Calculated properties

tetragonal LiNiP [P4/nmm], constrained to the LiBeP lattice
functional: DFT-PBE
theoretical energy gap: 0.0 eV

orthorhombic boron nitride (BN) [Fmm2], at 1 GPa
functional: DFT-HSE06
theoretical energy gap: 4.4 eV
measured: BN (hexagonal, P63/mmc) at ambient pressure: band gap 6.5 eV (approximate value)